[HISS] gallium substituting for aluminum near the interface of amorphous Al₂O₃ on amorphous In₃GaZn₂O₈, interface 1, depth 0.3 Å into a-In₃GaZn₂O₈, 5 oxygen neighbors (remark: one site in one model; shallow levels aren't counted): stable charge across the gap of amorphous In3GaZn2O8 = 0.00 e
[HISS] tungsten substituting for indium near the interface of amorphous HfO₂ on amorphous In₃GaZn₂O₈, interface 2, depth 0.7 Å into a-In₃GaZn₂O₈, 6 oxygen neighbors (remark: one site in one model; shallow levels aren't counted; includes a wider rearrangement of the stack): stable charge across the gap of amorphous In3GaZn2O8 = 3 e